In2Ga3AlAs6 in P1, No. 1, (001) biaxial strain, ε = -1.2%
functional: mBJ
calculated minimum direct band gap: 1.210 eV

Ti5CN4 in R-3m, No. 166, in the Zr5CN4 lattice
functional: PBE
calculated band gap: 0.00 eV

omega-Ti
functional: r2SCAN
remark: without LO-TO splitting
highest phonon wavenumber at q = 0 (without LO–TO splitting): 237 cm-1

ZrGeSiO6 in P2, No. 3
functional: PBEsol
remark: doubtful
directionally averaged hole effective mass (harmonic mean): 2.551 m_0